Computed values

[DFT (PBEsol)] pyrite-type SiP2 in Pa-3, no. 205: ΔEf = -0.2 eV/atom